When a neutral Hf vacancy in HfTi2Ge2 (space group P4/mbm) (30-atom cell) is calculated with hybrid DFT (HSE06), the average DOS within approximately ±0.4 eV of the Fermi level is 0.522 states/eV per atom.
We ran PET-MAD-S 1.6 (machine-learned potential) on a (1 1 0)-oriented surface of TaWMo₂ (space group P4/mmm, #123) (9.0 Å thick) and found that its γ_surf is 3.11 J/m^2.